Within DFT-LDA, perovskite SrTiO3 ((111) film clamped to the lattice of SrNbO3, space group Cc, pseudocubic axes a ≤ b ≤ c) (remark: the same calculation in r2SCAN+rVV10 missed its lab check; the cell is polar, so this may be a frozen ferroelectric's response; r2SCAN+rVV10 missed a lab check of how strain shifts anatase's soft mode; omits the quantum motion that keeps real SrTiO3 non-polar) is found to have a soft-mode frequency along a of 52 cm-1, a soft-mode frequency along b of 51 cm-1, a soft-mode frequency along c of 51 cm-1, a soft-mode share of the ionic permittivity along a of 0.26, a soft-mode share of the ionic permittivity along b of 0.42 and a soft-mode share of the ionic permittivity along c of 0.40. the perovskite phase of LaYO3 (stress-free, space group Pnma, pseudocubic axes a ≤ b ≤ c) was studied in DFT (PBEsol) (remark: the same calculation in r2SCAN+rVV10 missed its lab check), where its soft-mode frequency along a equals 75 cm-1, its soft-mode frequency along b equals 75 cm-1, its soft-mode frequency along c equals 61 cm-1, its soft-mode share of the ionic permittivity along a equals 0.10, its soft-mode share of the ionic permittivity along b equals 0.10 and its soft-mode share of the ionic permittivity along c equals 0.82. Si-substituted anatase TiO2 (1 Si on Ti sites per 16 formula units) (stress-free, space group P-4m2, the ideal anatase cell's axes a ≤ b) was studied in r2SCAN+rVV10 (remark: this method missed its lab check), where its soft-mode frequency along a equals 252 cm-1, its soft-mode frequency along b equals 252 cm-1, its soft-mode frequency along c equals 323 cm-1, its soft-mode share of the ionic permittivity along a equals 0.17, its soft-mode share of the ionic permittivity along b equals 0.17 and its soft-mode share of the ionic permittivity along c equals 0.18. perovskite SrTiO3 with 1 Ti replaced by Zr in a supercell of 4 formula units ((001) film at +1% biaxial strain, space group P1, pseudocubic axes a ≤ b) was studied in DFT-LDA (remark: the same calculation in r2SCAN+rVV10 missed its lab check; for one orientation of the dopants; the cell is polar, so this may be a frozen ferroelectric's response; r2SCAN+rVV10 missed a lab check of how strain shifts anatase's soft mode; omits the quantum motion that keeps real SrTiO3 non-polar), where its soft-mode frequency along a equals 164 cm-1, its soft-mode frequency along b equals 47 cm-1, its soft-mode frequency along c equals 154 cm-1, its soft-mode share of the ionic permittivity along a equals 0.11, its soft-mode share of the ionic permittivity along b equals 0.15 and its soft-mode share of the ionic permittivity along c equals 0.12. Within DFT-LDA, rutile-phase TiO2 containing 2 Ga in place of Ti and 1 vacant O site per 8 formula units (lowest arrangement found, (110) film at 0% biaxial strain, space group Cm, the ideal rutile cell's axes a ≤ b) (remark: the same calculation in r2SCAN+rVV10 missed its lab check; functionals disagree on whether it's polar; for one orientation of the dopants; r2SCAN+rVV10 missed a lab check of how strain shifts anatase's soft mode; undoped rutile TiO2 comes out much too soft) is found to have a soft-mode frequency along a of 42 cm-1, a soft-mode frequency along b of 42 cm-1, a soft-mode frequency along c of 143 cm-1, a soft-mode share of the ionic permittivity along a of 0.40, a soft-mode share of the ionic permittivity along b of 0.40 and a soft-mode share of the ionic permittivity along c of 0.14. rutile TiO2 with 1 Ti replaced by Al and 1 interstitial hydrogen in a supercell of 8 formula units (lowest arrangement found, (110) film clamped to the lattice of IrO2, space group P1, the ideal rutile cell's axes a ≤ b) was studied in DFT (PBEsol) (remark: the same calculation in r2SCAN+rVV10 missed its lab check; the cell is polar, so this may be a frozen ferroelectric's response; r2SCAN+rVV10 missed a lab check of how strain shifts anatase's soft mode; undoped rutile TiO2 comes out much too soft), where its soft-mode frequency along a equals 140 cm-1, its soft-mode frequency along b equals 80 cm-1, its soft-mode frequency along c equals 108 cm-1, its soft-mode share of the ionic permittivity along a equals 0.18, its soft-mode share of the ionic permittivity along b equals 0.17 and its soft-mode share of the ionic permittivity along c equals 0.14. the perovskite phase of BaSnO3 ((111) film at 0% biaxial strain, space group R-3c, pseudocubic axes a ≤ b ≤ c) was studied in DFT-LDA (remark: the same calculation in r2SCAN+rVV10 missed its lab check; its symmetry isn't settled; r2SCAN+rVV10 missed a lab check of how strain shifts anatase's soft mode), where its soft-mode frequency along a equals 129 cm-1, its soft-mode frequency along b equals 129 cm-1, its soft-mode frequency along c equals 129 cm-1, its soft-mode share of the ionic permittivity along a equals 0.11, its soft-mode share of the ionic permittivity along b equals 0.14 and its soft-mode share of the ionic permittivity along c equals 0.14. Within DFT-LDA, rutile-phase TiO2 containing 2 Y in place of Ti and 1 vacant O site per 8 formula units (lowest arrangement found, (001) film at +2% biaxial strain, space group Imm2, the ideal rutile cell's axes a ≤ b) (remark: the same calculation in r2SCAN+rVV10 missed its lab check; r2SCAN+rVV10 missed a lab check of how strain shifts anatase's soft mode; undoped rutile TiO2 comes out much too soft) is found to have a soft-mode frequency along a of 219 cm-1, a soft-mode frequency along b of 219 cm-1, a soft-mode frequency along c of 142 cm-1, a soft-mode share of the ionic permittivity along a of 0.31, a soft-mode share of the ionic permittivity along b of 0.31 and a soft-mode share of the ionic permittivity along c of 0.14. Within DFT-LDA, TiO2 (anatase, 8 f.u.) with Ga on 1 of the Ti sites and 1 H in interstitial positions (lowest arrangement found, stress-free, space group P1, the ideal anatase cell's axes a ≤ b) (remark: the same calculation in r2SCAN+rVV10 missed its lab check) is found to have a soft-mode frequency along a of 257 cm-1, a soft-mode frequency along b of 159 cm-1, a soft-mode frequency along c of 318 cm-1, a soft-mode share of the ionic permittivity along a of 0.42, a soft-mode share of the ionic permittivity along b of 0.14 and a soft-mode share of the ionic permittivity along c of 0.26. Within DFT-LDA, perovskite SrTiO3 with 4 Sr replaced by Ca in a supercell of 8 formula units (one quasi-random cell, (110) film at 0% biaxial strain, space group Pm, pseudocubic axes a ≤ b) (remark: the same calculation in r2SCAN+rVV10 missed its lab check; the perovskite cell's tilts and polarity may come from its cation order; for one orientation of the dopants; the cell is polar, so this may be a frozen ferroelectric's response; r2SCAN+rVV10 missed a lab check of how strain shifts anatase's soft mode; omits the quantum motion that keeps real SrTiO3 non-polar) is found to have a soft-mode frequency along a of 37 cm-1, a soft-mode frequency along b of 68 cm-1, a soft-mode frequency along c of 104 cm-1, a soft-mode share of the ionic permittivity along a of 0.81, a soft-mode share of the ionic permittivity along b of 0.15 and a soft-mode share of the ionic permittivity along c of 0.37. the perovskite phase of CaHfO3 ((001) film at +2% biaxial strain, space group P21/m, pseudocubic axes a ≤ b) was studied in DFT-LDA (remark: the same calculation in r2SCAN+rVV10 missed its lab check; r2SCAN+rVV10 missed a lab check of how strain shifts anatase's soft mode), where its soft-mode frequency along a equals 106 cm-1, its soft-mode frequency along b equals 73 cm-1, its soft-mode frequency along c equals 165 cm-1, its soft-mode share of the ionic permittivity along a equals 0.21, its soft-mode share of the ionic permittivity along b equals 0.51 and its soft-mode share of the ionic permittivity along c equals 0.15. Within DFT-LDA, rutile TiO2 with 2 Dy for Ti and 1 O vacancy in 12 formula units (lowest arrangement found, stress-free, space group P1, the ideal rutile cell's axes a ≤ b) (remark: the same calculation in r2SCAN+rVV10 missed its lab check; the rutile cell is partly reconstructed; the rutile cell can't hold a distortion that may lower it; the cell is polar, so this may be a frozen ferroelectric's response; undoped rutile TiO2 comes out much too soft) is found to have a soft-mode frequency along a of 223 cm-1, a soft-mode frequency along b of 278 cm-1, a soft-mode frequency along c of 49 cm-1, a soft-mode share of the ionic permittivity along a of 0.07, a soft-mode share of the ionic permittivity along b of 0.12 and a soft-mode share of the ionic permittivity along c of 0.61. the perovskite phase of SrHfO3 ((110) film at +2% biaxial strain, space group Pnma, pseudocubic axes a ≤ b) was studied in DFT-LDA (remark: the same calculation in r2SCAN+rVV10 missed its lab check; r2SCAN+rVV10 missed a lab check of how strain shifts anatase's soft mode), where its soft-mode frequency along a equals 215 cm-1, its soft-mode frequency along b equals 215 cm-1, its soft-mode frequency along c equals 123 cm-1, its soft-mode share of the ionic permittivity along a equals 0.14, its soft-mode share of the ionic permittivity along b equals 0.14 and its soft-mode share of the ionic permittivity along c equals 0.28. Within DFT (PBEsol), rutile-phase TiO2 containing 2 Bi in place of Ti and 1 vacant O site per 12 formula units (lowest arrangement found, stress-free, space group Pm, the ideal rutile cell's axes a ≤ b) (remark: the same calculation in r2SCAN+rVV10 missed its lab check; the rutile cell is partly reconstructed; the rutile cell can't hold a distortion that may lower it; functionals disagree on whether it's polar; the cell is polar, so this may be a frozen ferroelectric's response; undoped rutile TiO2 comes out much too soft) is found to have a soft-mode frequency along a of 17 cm-1, a soft-mode frequency along b of 17 cm-1, a soft-mode frequency along c of 107 cm-1, a soft-mode share of the ionic permittivity along a of 0.13, a soft-mode share of the ionic permittivity along b of 0.13 and a soft-mode share of the ionic permittivity along c of 0.22. Within DFT (PBEsol), anatase TiO2 with 4 Sc for Ti and 2 O vacancies in 8 formula units (lowest arrangement found, stress-free, space group C2/m, the ideal anatase cell's axes a ≤ b) (remark: the same calculation in r2SCAN+rVV10 missed its lab check; the anatase cell is partly reconstructed) is found to have a soft-mode frequency along a of 154 cm-1, a soft-mode frequency along b of 317 cm-1, a soft-mode frequency along c of 317 cm-1, a soft-mode share of the ionic permittivity along a of 0.13, a soft-mode share of the ionic permittivity along b of 0.41 and a soft-mode share of the ionic permittivity along c of 0.29. Within r2SCAN+rVV10, rutile TiO2 with 1 Ti replaced by Al and 1 interstitial lithium in a supercell of 8 formula units (lowest arrangement found, stress-free, space group P1, the ideal rutile cell's axes a ≤ b) (remark: this method missed its lab check; the cell is polar, so this may be a frozen ferroelectric's response; undoped rutile TiO2 comes out much too soft) is found to have a soft-mode frequency along a of 184 cm-1, a soft-mode frequency along b of 103 cm-1, a soft-mode frequency along c of 136 cm-1, a soft-mode share of the ionic permittivity along a of 0.15, a soft-mode share of the ionic permittivity along b of 0.24 and a soft-mode share of the ionic permittivity along c of 0.14.